Computed values

With PBE+D3(BJ), we obtain for LaVTe4 (P2/m) a theoretical band gap of 0.00 eV.